Compound & Symmetry & Case & Theory & Remark & Result \\
\hline
Ga$_4$Al$_2$AsSb$_5$ & P3m1 & tin-for-antimony substitution (Sn$_{Sb}$) (site 3 of 5), site fraction 1/20 & SCAN+rVV10 & doubtful: the moment doesn't fit the electron count, so bands are partly filled on this k-mesh & net spin moment of the cell 0.555 μB; largest spin moment on one atom 0.087 μB \\
In$_5$N$_4$P & R3m & - & DFT-LDA & - & density of states within about 0.2 eV of the Fermi level 0.059 states/eV per atom \\
Mn$_2$CoAl$_2$B$_2$ (manganese cobalt aluminum boride) & Cmmm & (100) surface plane, film thickness 4.3 Å & HSE06 hybrid DFT & - & calculated band gap 0.00 eV \\
ε-InSe & - & tin-for-selenium substitution (Sn$_{Se}$) (site 1 of 2), site fraction 1/16 & DD-RSH-CAM & doubtful & net spin moment of the cell 2 μB; largest spin moment on one atom 0.575 μB \\